First-principles data

Compound, Symmetry, System, Method, Remark, Result
tetragonal (P42/nmc) Hf₀.₅Zr₀.₅O₂ doped with 9.38 at.% Si (cation basis), -, "fully relaxed Zr₁₅Hf₁₄Si₃O₆₄ supercell, one special quasi-random structure", r2SCAN+rVV10, "this method missed its lab check; the tetragonal cell is distorted, and is tetragonal only on average; the cell is held, and may deform if free", mean static permittivity (at fixed strain) 44.2; lowest principal static permittivity (at fixed strain) 18.3; middle principal static permittivity (at fixed strain) 39.2; highest principal static permittivity (at fixed strain) 75.0
reaction 3/4 [AlH(CH3)2]2(g) + 1/2 [RhCl3]2(g) → Rh(s) + 3/2 Al(CH3)Cl2(g) + 3/2 CH4(g), -, -, rev-vdW-DF2, "this method missed its lab check, putting depositions too far uphill", electronic reaction energy -5.52 eV; reaction free energy with each gas at 1 bar (200 °C) -6.47 eV; reaction free energy with each gas at 1 bar (300 °C) -6.67 eV; reaction free energy with each gas at 1 bar (400 °C) -6.88 eV
intact Hf–O bond near the amorphous HfO₂/amorphous InGa₃Zn₂O₈ interface, -, "3.0 Å into the amorphous HfO2 from interface 1, total charge 0, reaction: among the atoms of Hf-O + HF, a step that breaks O-Hf, O-H, O-Hf, O-Hf, Hf-O, Hf-O and Hf-F and forms Zn-O, O-Hf, O-Hf, O-Hf, O-Hf, O-Hf, O-H, Hf-F, Hf-O, Hf-F and Hf-O", r2SCAN+rVV10, "one path at one site in one model; a more direct path may be much lower; may include a change elsewhere in the stack; more than one step, with one saddle converged; not checked against measurements", forward barrier 1.08 eV; reverse barrier 1.05 eV
CoCp(CO)2 adsorbed on bare TiN(100), -, "molecular adsorption, coverage 0.86 nm⁻²", r2SCAN+rVV10, "this method missed its lab check; partly dissociated, with a bond stretched by over 18%", adsorption energy (negative if bound) -1.81 eV
α-quartz silicon(IV) oxide, P3₂21, "complex of a substitutional carbon impurity at the silicon site and a substitutional boron impurity at the silicon site, charge 0, C1 symmetry, local vibrational mode: the 3rd highest of 6", HSE06 at r2SCAN's lattice, "its lab check passed, but had no case like this", harmonic wavenumber 1369 cm-1
amorphous MoO3 with 4.1 OH per nm² (a model of molybdenum's native oxide), -, "reaction O-H* + HfCl4 → O-HfCl3* + HCl at a full inhibitor layer of butylphosphonic acid (bound by BuPO3H2 + OH* → PC4H10O3* + H2O; 3.4 per nm²), less one molecule per cell,, 1.46 nm² cell", HSE06-D3(BJ)//r2SCAN+rVV10, "not checked against measurements; from a constrained structure, not a true saddle; one patch of a glass that a learned potential made; the reference layer relaxed to a lower form", "transition-state energy (relative to the separated reactants) -0.57 eV; activation barrier (from the adsorbed state) 0.62 eV; shift of the transition-state energy by the inhibitor (inhibited less uninhibited surface, each at its best site) -0.06 eV"
rock salt Ga0.75Sc0.25N with Gd on 8.33% of the cation sites, -, "stress-free, one quasi-random Ga32Sc12Gd4N48 cell", r2SCAN+rVV10, -, effective coordination number of N 5.4; mean bond length of N 2.150 Å
β-Si₃N₄ (0001) with surface densities of 6.0 nm⁻² for NH₂ and 6.0 nm⁻² for NH, -, "surface N atom (bonded to H and Si, and to Hf of the adsorbate; level with the adsorbate-free surface's top heavy atom) beside the adsorbed product of the step N-H* + N-Hf(NH2)3* → (N)2Hf(NH2)2* + NH3 (earlier: HfCl4 binds at N-H and loses Cl as HCl, then NH3 replaces the grafted group's Cl with NH2, releasing HCl (three times)), adsorption density 0.67 nm⁻²", r2SCAN+rVV10, the product may have lower forms, bond length N-H 1.02 Å; bond length N-Si 1.73 Å; bond length N-Hf (to the adsorbate) 2.08 Å
HfO2, Pca21, "vacancy of O next to a vacancy of O, in its lowest form at each charge", HSE06, the supercell may bias an open shell's anisotropy; not checked against measurements, "lowest principal value of the elastic dipole (positive if it expands the crystal) (charge +1, Fermi level at the valence band top) -5.1 eV; middle principal value of the elastic dipole (positive if it expands the crystal) (charge +1, Fermi level at the valence band top) -3.5 eV; highest principal value of the elastic dipole (positive if it expands the crystal) (charge +1, Fermi level at the valence band top) -2.4 eV"
amorphous Al2O3 between W(110) electrodes with 6.2 more O per nm², -, O atom (bonded to 1 Al at 1.80 Å and 2 W at 2.04 to 2.05 Å; 1.7 Å into the amorphous Al2O3 from the electrode's outer plane) in a stack, r2SCAN ΔSCF, "atoms' shifts narrowly missed their lab check; one small model of the interface; the stack has a lower, rebuilt form; the oxide's binding energies are probably too high", "core-level O 1s binding energy (from the Fermi level, calibrated to one measured line) 530.73 eV"
wurtzite-type Al₀.₈₃Sc₀.₁₇N with charge-balanced vacancy concentrations of 2.08% on the cation sublattice and 2.08% on the N sublattice, -, "fully relaxed Al₃₉Sc₈N₄₇ supercell, one special quasi-random structure", r2SCAN, the same calculation in r2SCAN+rVV10 missed its lab check, optical permittivity perpendicular to c 4.66; optical permittivity along c 4.86
monoclinic ordered Sc₀.₁₂₅Al₀.₈₇₅N, Cm, "substitutional boron impurity at the aluminum site, ordered alloy, Wyckoff position 4b, coordinated by 4 N at an average distance of 1.89 Å", DD-RSH-CAM, -, transition level above valence band (0/-1) 5.84 eV; transition level below conduction band (0/-1) 0.17 eV